With r2SCAN, we obtain for La4CoGe2 (space group P2_1/m, no. 11) an atomic volume of 27.3 A^3/atom.

With r2SCAN, we obtain for Mg2AgGa3 (space group Pmm2) an atomic volume of 18.1 A^3/atom.

Calculations on VCrAs2 (space group Pmc2_1, no. 26) with r2SCAN yield an atomic volume of 16.4 A^3/atom.

With r2SCAN+rVV10, we obtain for LaZnInTe3 (space group Cmcm, no. 63) an atomic volume of 33.2 A^3/atom.

With r2SCAN, we obtain for HfTi4Bi (space group C2/m) an atomic volume of 19.3 A^3/atom.

With r2SCAN+U, we obtain for Sr3AgFe2O8 (space group Pmm2, no. 25) an atomic volume of 12.8 A^3/atom.

Calculations on Sc2PdAl3 (space group R-3m, no. 166) with r2SCAN yield an atomic volume of 17.4 A^3/atom.

With r2SCAN, we obtain for SrMgNiGa (space group R3m, no. 160) an atomic volume of 23.2 A^3/atom.